First-principles data

Compound & Symmetry & Case & Functional & Remark & E_f [eV] \\
\hline
LuYAl2O6 & Imm2 & neutral Lu-on-Al antisite, 40-atom cell, from the pure elements & DFT-PBE & doubtful & 1.25 \\
In5AlP4As2 & P3m1 & neutral In self-interstitial, relative to the pure elements, supercell of 36 atoms & DFT-r2SCAN & doubtful & 3.07 \\
HfZr2Ti3N6 & P1 & neutral missing Zr atom (site 2 of 2), relative to the pure elements, supercell of 36 atoms & SevenNet-0 (machine-learned potential) & - & 3.18 \\
Ge5Si2C & P3m1 & neutral missing Si atom (next to 4 Ge), -0.5% biaxial strain in the (0001) plane of the ordered structure, 32-atom supercell, referenced to the pure elements & PET-OMAD-S (machine-learned potential) & - & 1.64 \\
Sc2InAlN4 & Pmm2 & neutral missing In atom, relative to the pure elements, supercell of 32 atoms & DFT-r2SCAN & - & 5.01 \\
TiSiC2 & P1 & neutral missing Si atom (site 2 of 4), relative to the pure elements, supercell of 48 atoms & DFT-r2SCAN & - & 5.89 \\
Cs2SnI6 & Fm-3m & neutral Cs vacancy, 36-atom cell, from the pure elements & DFT-PBEsol & doubtful: it includes the strain energy of another functional's geometry & 4.68 \\
Bi3SbTe6 & Cm & neutral missing Bi atom (site 3 of 3), relative to the pure elements, supercell of 30 atoms & PBE+D3(BJ) & - & 2.43 \\